At the rev-vdW-DF2 level, I_Te point defect in suspended monolayer 2H-MoTe2 (remark: a lower bound, as the guest's own compounds aren't counted; not checked against measurements) shows an uncharged-defect formation energy (Mo-rich, μ_I from solid I) of 0.95 eV and an uncharged-defect formation energy (Te-rich, μ_I from solid I) of 1.21 eV.

At the RPBE//rev-vdW-DF2 level, the reaction AlCl* + H* → Al* + HCl* on Al-terminated θ-CuAl2(001) (remark: only an estimate, as no saddle converged) shows a transition-state energy relative to the separately adsorbed reactants of 1.07 eV.

At the r2SCAN-D4//ωB97X-D3(BJ) level, the gas-phase dissociative electron attachment e⁻ + AlMe2(CH2Ph) → AlMe2⁻ + CH2Ph (remark: not checked against measurements) shows a 0 K thermochemical threshold energy of 2.04 eV.

According to B2GP-PLYP-D3(BJ)//ωB97X-D3(BJ), the gas-phase ion-pair formation e⁻ + AlMe(OtBu) → Al(OtBu)⁺ + CH3⁻ + e⁻ (remark: not checked against measurements) has a 0 K thermochemical threshold energy of 9.77 eV.

At the scalar-relativistic LDA level, a neutral Mg atom interacting with a neutral Mn atom in vacuum (lowest electronic state found, relative to the separate atoms) (remark: not checked against measurements) shows an interatomic potential energy U(r) at r = 2.8 Å of -0.340 eV and an interatomic potential energy U(r) at r = 3 Å of -0.379 eV.

At the rev-vdW-DF2 level, the band of the rock of CH3 bonded to C (mixed with the N-C stretch of CH2 bonded to C and N; the 2nd highest in wavenumber of 3 such; 3 modes per cell) at the reacting site after the step O-H* + Hf(NEtMe)4 → O-Hf(NEtMe)3* + HNEtMe on fully passivated Si(100)-2×1 with one OH on each dimer atom along one side of the row and one H on each along the other (1.2 nm² cell) (remark: the product may have lower forms) shows an intensity-weighted average harmonic wavenumber of 864 1/cm.

At the PBE0-D3(BJ)//ωB97X-D3(BJ) level, the gas-phase ion-pair formation e⁻ + TiOI → TiO⁺ + I⁻ + e⁻ (remark: not checked against measurements) shows a 0 K thermochemical threshold energy of 7.23 eV.

According to RPBE//rev-vdW-DF2, the reaction HCl* → Cl* + H* on Si-terminated CoSi2(111) precovered with 5.4 SiCl per nm² (1.12 nm² cell) (remark: not checked against measurements) has a ΔE of reaction with adsorbates at infinite separation of -0.42 eV.

According to r2SCAN + a Boltzmann size-effect model, CsCl-type RuSi [Pm-3m, no. 221] (averaged over orientations, single crystal with fully diffuse surfaces) (remark: not checked against measurements; its bulk resistivity comes from a calculation that missed its lab check) has a ρ(295 K) of a square wire, w = h = 5 nm of 38.2 micro-ohm cm, a ρ(295 K) of a square wire, w = h = 10 nm of 21.6 micro-ohm cm, a ρ(295 K) of a square wire, w = h = 20 nm of 13.1 micro-ohm cm and a ρ(295 K) of a square wire, w = h = 50 nm of 7.77 micro-ohm cm.

At the rev-vdW-DF2 level, CH3CH2C* → CH3CHC* + H* on Ru(10-11) (remark: this method missed its lab check) shows an E_a from the adsorbed reactant of 0.52 eV.

According to HSE06 on r2SCAN+rVV10 geometries, polar orthorhombic Hf0.5Zr0.5O2 (space group 29) with cation-site La at 6.25% and compensating O vacancies on 1.56% of the O sublattice ((001) film at -2% biaxial strain, one quasi-random Hf15Zr15La2O63 cell) (remark: not checked against measurements) has a calculated bandgap energy (counting any defect levels) of 5.15 eV.

According to ωB97M-V//ωB97X-D3(BJ), dissociative electron attachment to gas-phase TeS producing Te⁻ and S (remark: not checked against measurements) has a 0 K thermochemical threshold energy of 1.26 eV.

At the r2SCAN+rVV10 level, the reaction Si-O + NH3 → Si-NH2 + H-O of one molecule with one Si-O bond in vitreous SiO2 (lowest found in a search over such bonds) (remark: this method missed its lab check on reaction energies; a learned potential made the glass) shows a ΔE_r with respect to the isolated gas molecule and the empty glass host (exothermic if < 0) of -0.37 eV.

According to RPBE-D3(0) on r2SCAN+rVV10 geometries, one He atom on free-standing graphene with a ten-atom hole (two fused rings) whose 8 rim atoms each carry one H (remark: r2SCAN+rVV10 missed its lab check on the few such cases measured) has an adsorption energy at the physisorption minimum (negative for binding) of -0.036 eV.

According to LAK ΔSCF on r2SCAN geometries, the O atom (of those within 4 Å) whose 1s level changes most at interstitial H (charge -1) in non-crystalline In-Ga oxide of metal composition In:Ga = 3:1 (remark: not checked against measurements; a learned potential made the glass; some sites aren't minima in HSE06; some sites include a lasting rearrangement of the glass; most sites probably have a lower form) has a 1σ of the O 1s CLS (N = 16 sites) of 0.38 eV.

At the r2SCAN-D4/SMD//B3LYP-D4 level, Si–O bond cleavage in Si(OH)F2-OSiH3 (a cluster model of SiO2) by H2SO4 in aqueous solution (3 further explicit waters, etchant at 1 mol/L, its parts already together, associative path) (remark: this method missed its lab check; the change with temperature is unreliable) shows a lg(k/s⁻¹) per bond from Eyring theory at 80 °C and c(preassociated etchant) = 1 mol/L of 1.2 and a lg(k/s⁻¹) per bond from Eyring theory at 160 °C and c(preassociated etchant) = 1 mol/L of 1.5.